Task: estimate the GGA-PBEsol result for a neutral V_Hf center (site 2 of 2) in Hf3ZrO8 (space group I-42m, No. 121) (24-site supercell, all Δμ = 0 relative to the elemental phases).
Answer: defect formation energy 17.06 eV

Q: What does PET-OMat-S (machine-learned potential) give for a neutral Sn vacancy in LuNi4Sn (space group F-43m) (24-atom cell, from the pure elements)?
A: The defect formation energy is 1.54 eV.

Task: estimate the LDA result for a neutral V_O center (next to 1 Ge and 2 Sn) in Sn2GeSiO8 (space group C2/m, No. 12) (36-site supercell, all Δμ = 0 relative to the elemental phases).
Answer: defect formation energy 4.08 eV

Q: What does r²SCAN give for a neutral V_O center (site 5 of 6) in Mg5ZnO6 (space group Cm, No. 8) (36-site supercell, all Δμ = 0 relative to the elemental phases) (remark: doubtful: it includes the strain energy of another functional's geometry)?
A: The defect formation energy is 7.01 eV.

Q: What does GGA-PBEsol give for a neutral V_Al center in wurtzite aluminum arsenide (space group P6_3mc, No. 186) (36-atom supercell, As-rich conditions)?
A: The defect formation energy is 3.07 eV.

Task: estimate the r²SCAN result for a neutral Al-on-B antisite in AlBAsSb (space group R3m) (28-atom cell, from the pure elements).
Answer: defect formation energy -2.59 eV

Q: What does GGA-PBEsol give for a neutral V_As center (site 3 of 4) in a sheet of arsenic(III) sulfide (20-atom supercell, S-rich conditions) (remark: doubtful)?
A: The defect formation energy is 1.11 eV.

Q: What does r²SCAN give for a neutral V_W center (site 2 of 2) in W3MoSi8 (space group Pmmm, No. 47) (24-site supercell, all Δμ = 0 relative to the elemental phases) (remark: doubtful: it includes the strain energy of another functional's geometry)?
A: The defect formation energy is 3.56 eV.